Ag3ZnO4 (R-3m, #166)
functional: DD-RSH-CAM with spin-orbit coupling
calculated band gap: 1.13 eV

SbTeSe (C2/m, #12)
functional: r2SCAN+rVV10
remark: without spin-orbit coupling
calculated band gap: 0.07 eV

TlTaF6 (P2/c, #13)
functional: r2SCANh
calculated band gap: 6.23 eV

BeCN2 (Pnma)
functional: HSE06 hybrid DFT
calculated band gap: 3.88 eV

MgHg2ZnSe4 (I-4, #82)
functional: G0W0 with spin-orbit coupling
calculated band gap: 1.45 eV

Mn2SnO6 (Pnma, #62)
functional: r2SCAN+U
calculated band gap: 2.04 eV

NaGdGe38Se8S32 (P1, #1)
functional: HSE06 hybrid DFT
calculated band gap: 1.56 eV

Bi23MoSe30S6 (Cm, #8)
functional: HSE06 hybrid DFT
calculated band gap: 0.51 eV

NaBiTe2 (R-3m)
functional: HSE06 with spin-orbit coupling
calculated band gap: 0.75 eV

CaMg15SnSi7O32 (Cm, #8)
functional: r2SCAN0
calculated band gap: 6.45 eV

Ba2AlNbO6 (Fm-3m, #225)
functional: r2SCAN meta-GGA
calculated band gap: 3.48 eV

RbTlSn2O3 (P2_13, #198)
functional: an optimally tuned hybrid with spin-orbit coupling
calculated band gap: 2.70 eV